Computed values

[RPBE on r2SCAN geometries] MoP (space group P-6m2), Ag on Mo's site (remark: not checked against measurements): defect formation energy of dissolved Ag, chemical potentials fixed by bulk Ag and bulk Mo = 3.20 eV
[rev-vdW-DF2] Si₃H₈(ads) → SiH₃SiH₂SiH₂(ads) + H(ads) on Mo₃Si(110) (Si termination, F precoverage 14.8 nm⁻²), simulation cell of 1.35 nm² in the surface plane (remark: not checked against measurements; the surface itself rearranges; the layer rearranges into a lower form than its reference; it may split as it lands; the layer has a lower arrangement that the search missed; may include a further rebuilding of the surface): surface reaction energy ΔE, each adsorbate in its own cell = -0.39 eV
[collision-limit rate theory on PBE0-D3(BJ)//ωB97X-D3(BJ)] the gas-phase ligand exchange ScCl3 + GeH4 → ScHCl2 + GeH3Cl (remark: not checked against measurements; no saddle was found, and the real rate may be far lower): base-10 logarithm of an upper limit to the limiting high-pressure rate constant k∞ in cm³ molecule⁻¹ s⁻¹ at 100 °C = -29.9, base-10 logarithm of an upper limit to the limiting high-pressure rate constant k∞ in cm³ molecule⁻¹ s⁻¹ at 200 °C = -25.2, base-10 logarithm of an upper limit to the limiting high-pressure rate constant k∞ in cm³ molecule⁻¹ s⁻¹ at 300 °C = -22.1, base-10 logarithm of an upper limit to the limiting high-pressure rate constant k∞ in cm³ molecule⁻¹ s⁻¹ at 400 °C = -19.9
[DFT (r2SCAN)] C diffusion along the Σ5 (001) twist grain boundary in fcc Cu (remark: this method missed its lab check): relative stability of substitutional C (energy above the lowest-energy C state there) = 0.82 eV, interstitial C energy relative to the most stable C site there = 0.00 eV
[DD-RSH-CAM] magnesium aluminium oxide spinel (space group Fd-3m, cubic), Li on the Al site: shortest Li–O bond length, q = -1 = 1.91 Å, off-center displacement of Li (charge state -1) = 0.22 Å, shortest Li–O bond length, q = -2 = 2.08 Å, off-center displacement of Li (charge state -2) = 0.02 Å
[LAK on r2SCAN geometries] amorphous ternary oxide containing gallium and zinc in a mole ratio of 5 to 1, O atom (bonded to 2 Ga and 1 Zn; 3.19 Å from the defect) at interstitial H (charge -1; as H on metal; nearest metals Zn at 1.6 Å, Ga at 1.7 Å, Ga at 3.0 Å, Ga at 3.1 Å and Ga at 3.6 Å) (remark: such values missed their lab check; a learned potential made the glass; usually not the lowest form at this charge): C_Q(¹⁷O) = 5.62 MHz
[r2SCAN-D4//ωB97X-D3(BJ)] gas-phase reaction between CoH(PF₃)₄ and CH₃ yielding Co(PF₃)₄ and CH₄ by abstraction (remark: the same calculation in ωB97M-V missed its lab check on transition metals' reaction enthalpies): H(products) − H(reactants) at 298 K = -122.1 kJ/mol
[transition-state theory on rev-vdW-DF2//r2SCAN+rVV10] silicon (111) with a full monolayer of CH₃, one on each top-layer atom, etch step (*Si)3Si(CH3) + HF(g) + HF(g) → (*Si)3SiF + CH4(g) + HF(g) (HF replacing CH3, with a second HF as the proton's relay), periodic slab with a lateral area of 1.15 nm² (remark: r2SCAN+rVV10 missed its lab check on barriers; a lower path may exist): log10(k/s⁻¹) for barrier crossing from the adsorbed state at 25 °C = -19.3, log10(k/s⁻¹) for barrier crossing from the adsorbed state at 250 °C = -6.2, log10(k/s⁻¹) for barrier crossing from the adsorbed state at 600 °C = 0.6
[rev-vdW-DF2 on r2SCAN+rVV10 geometries] a-ZnSnO₃, reaction Sn-O + H2 → Sn-H + H-O of one molecule with one Sn-O bond, a single bond of length 1.96 Å selected for low TS energy, target Sn bound to 5 O, departing O bound to 2 Zn plus 1 Sn at 104° and 124° from the bond (remark: the same calculation in r2SCAN+rVV10 missed its lab check on reaction energies; a learned potential made the glass; the search is unsure in glasses with a metal; reducing the cations instead may be far more favourable; the attacked bond doesn't fully break; the energy may include a settling of the glass): energy change on reaction, starting from the free gas and the gas-free glass (negative when favoured) = 0.37 eV
[optB88-vdW//rev-vdW-DF2] the reaction SiH3Cl* → SiH3* + Cl* on Si-terminated TaSi2(10-12) precovered with 6.5 I per nm², 1.53 nm² cell (remark: the same calculation in rev-vdW-DF2 missed its lab check on clean surfaces' barriers; the surface itself rearranges; the layer rearranges into a higher form than its reference, and a lower one may exist; an adsorbed state may be short-lived; the barrier may be far too high, as the path may not begin at the reactant's lowest pose; the search may have missed a lower arrangement of the layer): reverse barrier referenced to the products adsorbed separately = 0.61 eV
[DD-PBE0 on HSE06 geometries] MgO (magnesium monoxide), defect pair of an O vacancy and Ga on the Mg site, charge 0, spin 1/2, about C4v symmetry, nucleus: Mg with 5 O at 2.06 to 2.11 Å, 4.03 Å from the atom with the most spin (remark: the isotropic part lacks core polarization): isotropic part of the ²⁵Mg hyperfine tensor = -43.1 MHz, ²⁵Mg axial hyperfine parameter b (A∥ = a + 2b) = -2.55 MHz
[DFT (r2SCAN)] TiSi₂ (titanium disilicide) (space group Cmcm, orthorhombic), C49-type, a < c < b, tensile loading in the [100] direction, all other stress components zero: true axial stress σt under 1% tensile strain = 2.44 GPa, true axial stress σt under 2.5% tensile strain = 5.85 GPa, true axial stress σt under 5% tensile strain = 11.0 GPa, true axial stress σt under 7.5% tensile strain = 15.4 GPa, true axial stress σt under 10% tensile strain = 19.0 GPa, true axial stress σt under 12.5% tensile strain = 21.8 GPa
[PBEsol + Landauer transport] Ti substituting for Si at the Σ3 (112)[1-10] symmetric tilt grain boundary in fluorite CoSi2, 2.89 solute atoms per nm² (remark: the same calculation in r2SCAN missed its lab check on pure metals' clean boundaries; may not be converged): solute-induced increase in specific grain boundary resistance = 0 fΩ m², RA = 1.60 fΩ m², mean electron reflection probability = 56.7 %, Landauer conductance per unit area = 0.3539 ×10¹⁵ S/m²
[DFT-PBEsol] zircon-type hafnium(IV) silicate, Zrᵢ diffusion, path: the lowest for long-range travel along one line, charge +4 (remark: a rival form or path lies close; not checked against measurements): migration volume ΔVm = ∂Em/∂P = 1.4 Å³, dE_m/dε for in-plane biaxial strain, (001) plane (ε > 0 in tension) = -282 meV/%, dE_m/dε (uniaxial stress ∥ [100], tensile ε > 0) = -133 meV/%
[DFT (LDA)] planar-constrained hexagonal h-AlN with 33.3% of the cations replaced by Y, in-plane cell vectors of the wurtzite phase's (0001) plane scaled by -3% biaxial strain, one special quasi-random Al₃₂Y₁₆N₄₈ cell (remark: not checked against measurements): a lattice parameter = 3.225 Å, lattice constant c = 5.547 Å
[TASK on r2SCAN+rVV10 geometries] shorted metal-ferroelectric-metal structure of Pca2_1 Hf₀.₅Zr₀.₅O₂(001) with Ti-terminated TiN(111) as top and bottom electrodes, 8 cation planes thick, ordered alloy, rock-salt TiN strained to fit the film, abrupt single-domain model, polarization counted from cubic fluorite, with Sc in place of all the outermost cations and 1/2 O removed for each outermost cation at its top interface, polarized toward the top interface (remark: not checked against measurements; electrons in the film probably pin an interface's barrier; the film became distorted at an interface; the reference film became distorted at an interface): shift in the top-electrode electron injection barrier, referenced to the stoichiometric interface = -0.05 eV
[hybrid DFT (HSE06)] O_i near the o-Hf₀.₅Zr₀.₅O₂(100)/a-SiO₂ interface, depth 1.2 Å in amorphous SiO₂ measured from interface 1, bonds to 1 O and 1 Si in the +2 charge state and to 1 Hf and 1 Si in the -2 state (remark: one site in one model; includes a wider rearrangement of the stack; the defect moves or rebonds away from this site; its depth differs with its charge; this method missed its lab check; includes rebonding): mass-weighted distortion ΔQ (+2/+1) = 24.8 amu^½ Å
[hybrid DFT (HSE06)] near-interface N vacancy in Si₂N₂O/Si(001), interface 1, depth 0.4 Å into a-Si₂N₂O, 3 silicon neighbors (remark: one site in one model; a metastable level; this method missed its lab check): vertical CTL (-1 → 0) referenced to the Si VBM = 0.28 eV, relaxation energy after the vertical transition from charge -1 to 0 = 0.71 eV, mass-weighted distortion ΔQ (0/-1) = 1.8 amu^½ Å
[DFT (r2SCAN)] Ta₂AlC (space group P6₃/mmc, hexagonal), La on the Al site: local magnetic moment on La = 0 μ_B, defect relaxation volume = 15.2 Å³, d_min(La-Ta) = 2.93 Å, d_min(La-Al) = 3.12 Å
[HSE06 on r2SCAN geometries] amorphous ternary oxide containing indium and zinc in a mole ratio of 1 to 2, O atom (bonded to 4 Zn; 2.61 Å from the defect) at an O vacancy holding two H (charge +2; as one H on metal and a hydroxyl; the missing O was bonded to 1 In and 3 Zn; nearest metals Zn at 1.9 Å, Zn at 2.0 Å, In at 2.2 Å, Zn at 2.2 Å and Zn at 2.8 Å) (remark: such values missed their lab check; a learned potential made the glass): C_Q(¹⁷O) = -2.62 MHz
[DFT (r2SCAN)] NbAl₃ (niobium trialuminide) (space group I4/mmm, tetragonal), D0₂₂, uniaxial tension along [111], other stresses relaxed (remark: past the first instability in r2SCAN): energy relative to the unstrained structure at 15% tensile strain = 208.5 meV atom⁻¹, energy relative to the unstrained structure at 17.5% tensile strain = 263.3 meV atom⁻¹, energy relative to the unstrained structure at 20% tensile strain = 318.3 meV atom⁻¹, energy relative to the unstrained structure at 22.5% tensile strain = 372.7 meV atom⁻¹, energy relative to the unstrained structure at 25% tensile strain = 426.6 meV atom⁻¹, energy relative to the unstrained structure at 27.5% tensile strain = 479.6 meV atom⁻¹
[hybrid DFT (HSE06)] β-Si3N4 (space group P63/m), Ag on Si's site, charge 0, spin 3/2, about Cs symmetry, nucleus: N with 2 Si at 1.67 to 1.68 Å and 1 Ag at 2.01 Å, 3.35 Å from the atom with the most spin, mean of 2 alike: a_iso(¹⁴N) = 7.34 MHz, dipolar hyperfine coupling T of ¹⁴N (A∥ = A_iso + 2T) = 3.54 MHz, CQ(¹⁴N) = -2.21 MHz, electric field gradient asymmetry parameter = 0.88, Voronoi spin population of the atom = 0.300 electrons, Ns↑ − Ns↓ in the atom's PAW sphere = 0.011 electrons
[one-shot HSE06 on r2SCAN+rVV10 orbitals and geometries] unsupported 5-cation-layer (111) slab cleaved from ferroelectric o-HfO₂ (Pca21), polar axis ∥ c, double-sided HCl adsorption at 3 per 45 Å² per face (remark: not checked against measurements; sensitive to the arrangement of H; the k-mesh can miss a band edge): χ (P⁺ surface) = 2.53 eV
[DFT (r2SCAN)] O on N's site with added H near the interface of pseudomorphic Al0.25Ga0.75N on GaN(0001), 3.4 Å into the Al0.25Ga0.75N from interface 1, the Ga face, (0001), of GaN against Al0.25Ga0.75N (remark: one site in one model; its depth differs with its charge; not checked against measurements): binding energy (positive if bound) relative to interstitial H 5.0 Å into the Al0.25Ga0.75N (Fermi level at the VBM of GaN) = -0.19 eV, binding energy (positive if bound) relative to interstitial H 5.0 Å into the Al0.25Ga0.75N (Fermi level at mid-gap of GaN) = -0.19 eV
[PBEsol + non-self-consistent spin-orbit coupling on rescaled r2SCAN geometries] Os (osmium) (space group P6₃/mmc, hexagonal), unsupported (11-20) film with a thickness of 3.01 nm, made, 22-layer slab (remark: functionals differ widely on its moments): electronic density of states at the Fermi energy, N(EF) = 0.824 states/(eV atom)
[rev-vdW-DF2] atomic F on the Al-terminated γ-TiAl(110) surface, indices of the four-atom cell, the most weakly bound atom of an adsorbed layer of 4.4 F atoms/nm² (3 per cell), with the others left on the surface, most stable site: perpendicular height of fluorine measured from the outermost atoms of the clean surface = 1.46 Å, nearest F–Al separation = 1.84 Å, r(F···F) to the closest other F in the layer = 2.54 Å, QTAIM charge of F = -0.95 e
[r2SCAN on HSE06 geometries] AlN (aluminium nitride), defect pair of an Al vacancy and Sc on the Al site, charge -1, spin 1, about Cs symmetry, nucleus: Al with 4 N at 1.87 to 1.89 Å, 1.89 Å from the atom with the most spin, mean of 2 alike: ²⁷Al quadrupolar coupling constant = 3.41 MHz, Voronoi spin population of the atom = 0.002 electrons
[TASK on r2SCAN geometries] MgZnO2 (Pmc21) with Zr on 6.25% of the Mg sites (1.3×10²¹ cm⁻³), ordered alloy, periodic array of neutral dopants, at the undoped r2SCAN lattice, no spin-orbit coupling (remark: the same calculation in HSE06 missed its lab check): εF − εv = 5.059 eV, blue shift of the absorption edge = 1.304 eV, m*e,opt = 0.613 m0, plasma energy Ep without background dielectric screening = 2.44 eV
[hybrid DFT (HSE06)] α-quartz silicon(IV) oxide (space group P3₂21, trigonal), defect pair of a Na interstitial defect and N on the O site, minimum-energy configuration at every charge state (remark: not checked against measurements): (+/0) defect level above the top of the valence band = 2.53 eV, pressure derivative of the (+1/0) level position above the valence-band maximum = 33 meV/GPa, pressure dependence of the (+1/0) level depth below EC, d(EC − ET)/dP = 73 meV/GPa
[r2SCAN with HSE06 band edges] zinc-blende ZnS (space group F-43m, cubic), Mg on the Zn site: single stable charge state of the dopant = 0.00 e
[hybrid DFT (HSE06)] HfZrO₄ (hafnium zirconate) (space group Pc, monoclinic), defect pair of a H interstitial defect and Al on the Hf site, polar orthorhombic phase, Hf and Zr in alternate (001) planes, charge -1, spin 1/2, about C1 symmetry, nucleus: O with 2 Hf at 2.13 to 2.26 Å and 2 Zr at 2.15 to 2.21 Å, 2.21 Å from the atom with the most spin (remark: this charge is never the stable one; the sign means little, as η is near 1): ¹⁷O NQCC = 1.08 MHz, electric field gradient asymmetry parameter = 0.94
[LAK with a full core hole on r2SCAN geometries] amorphous In-Ga-Zn-O (In:Ga:Zn = 4:1:1), hydroxyl's O at interstitial H (charge +1) (remark: such values missed their lab check; a learned potential made the glass; some sites aren't minima in HSE06; some sites include a lasting rearrangement of the glass): mean of 30 site-resolved O K-edge NEXAFS onsets (threshold of 0.25 Mb, spectra broadened by 1 eV and calibrated to the experimental peak of ZnO) = 533.31 eV, minimum O K-edge absorption onset over 30 sites (cross-section threshold 0.25 Mb, 1 eV broadening, calibrated to the measured ZnO peak) = 532.49 eV, onset energy E_onset of the O K absorption edge at 0.25 Mb (largest of 30 site values, 1 eV broadening, calibrated against the measured ZnO peak) = 533.97 eV, 1σ dispersion in the onset position of the oxygen K absorption edge over 30 sites = 0.33 eV, O K-edge onset for O bonded to 2 In (σ = 0.25 Mb, 1 eV broadening, calibrated to expt. ZnO peak, avg. of 4 sites) = 533.08 eV, O K-edge absorption onset averaged over the 4 sites bonded to 2 In and 1 Ga (0.25 Mb threshold, 1 eV broadening, calibrated to the measured ZnO peak) = 533.50 eV